compound  symmetry  system  theory  remark  result
hydroxyl-terminated monoclinic HfO2(-111) with 2.3 terminal and 2.3 bridged OH per nm²  -  band of the symmetric C-H stretch of CH3 bonded to Al (one mode per cell) at the reacting site after the step O-H* + AlMe3 → O-AlMe2* + CH4, simulation cell of 1.3 nm²  rev-vdW-DF2  such values missed their lab check in r2SCAN+rVV10; the product may have lower forms  harmonic vibrational frequency 2916 cm^-1
cubic scandium oxide  Ia-3  interstitial cobalt diffusion, path: the lowest for long-range travel, charge +1  DFT-HSE06  the supercell may bias an open shell's anisotropy; not checked against measurements  dE_m/dε for in-plane biaxial strain, (001) plane (ε > 0 in tension, min. over orientations) -94 meV/%; biaxial strain sensitivity of the activation energy for migration, (001) plane, tension positive, signed maximum over orientations -16 meV/%; smallest signed change in migration barrier per unit tensile strain over all orientations, uniaxial stress along [110] -71 meV/%; largest (most positive) strain coefficient of the migration energy among orientations, under uniaxial tension along [110] 59 meV/%
trigonal ditungsten carbide  P-31m  potassium diffusion by exchange with a vacancy, substitutional on the W site, paired with a W vacancy, chemical potentials limited by the elemental phases or spontaneous vacancy formation, competing compounds neglected  DFT-r2SCAN  this method missed its lab check; diffusion in real samples may be far faster  activation energy for diffusion including vacancy formation in the tungsten-rich limit 4.02 eV; activation energy for diffusion including vacancy formation in the carbon-rich limit 3.98 eV
4H-silicon carbide  -  vacancy on the silicon sublattice complexed with sulfur incorporated on the carbon sublattice, 4H phase, S = 3/2 center at the Si h site and C k site, net charge +1 e, local symmetry close to Cs  DD-PBE0 on HSE06 geometries  a state with opposed spins is lower; the ground state is unsure  integrated spin density summed over all C sites 2.70 electrons; integrated spin density summed over all S sites 0.10 electrons; integrated spin density summed over all Si sites 0.20 electrons
cubic ordered Ga0.25Al0.75P  P-43m  platinum incorporated on the aluminum sublattice, alloy with ordered site occupancies  DD-RSH-CAM  -  Pt–P nearest-neighbour bond length for charge +2 2.31 Å; off-centre displacement of the Pt atom at charge +2 0.05 Å; Pt–P nearest-neighbour bond length for charge +1 2.32 Å; off-centre displacement of the Pt atom at charge +1 0.10 Å; Pt–P nearest-neighbour bond length for charge 0 2.32 Å; off-centre displacement of the Pt atom at charge 0 0.19 Å
monoclinic zirconia  P2_1/c  chlorine incorporated on the oxygen sublattice complexed with aluminum incorporated on the zirconium sublattice, charge +1, spin 1/2, on the O site with 3 Zr at a mean 2.09 Å, about C1 symmetry, nucleus: O with 1 Al at 1.97 Å and 3 Zr at 2.18 to 2.60 Å, 2.65 Å from the atom with the most spin  DFT-HSE06  this charge is never the stable one  smallest-magnitude principal value of the ¹⁷O hyperfine tensor -1.06 MHz; principal component of A(¹⁷O) with the second-largest magnitude -1.10 MHz; principal component of A(¹⁷O) with the largest absolute value -25.9 MHz; core-polarization contribution to the ¹⁷O isotropic hyperfine coupling constant 6.80 MHz
cassiterite (tin dioxide)  -  hydrogen interstitial complexed with zinc incorporated on the tin sublattice, charge-state-specific ground-state geometry  HSEsol  not checked against measurements  minimum principal component of the elastic dipole tensor, charge state -1, Fermi level at the valence band maximum (positive for expansion) 0.0 eV; middle principal elastic dipole moment at charge -1, Fermi level at VBM (sign convention: positive expands the crystal) 3.6 eV; most positive principal value of the elastic dipole tensor for charge state -1, Fermi level pinned at the VBM (positive for an expansive defect) 5.9 eV
amorphous In-Ga-Zn oxide (In:Ga:Zn = 1:4:1)  -  O atom (bonded to 2 Ga and 1 Zn; to 3 Ga and 1 Zn without the defect; 2.74 Å from the defect) at interstitial H (charge +1; as a hydroxyl; nearest metals Ga at 2.3 Å, Zn at 2.4 Å, Zn at 2.4 Å, Ga at 2.7 Å and Ga at 3.0 Å)  HSE06 on r2SCAN geometries  such values missed their lab check; a learned potential made the glass  ¹⁷O C_Q -4.39 MHz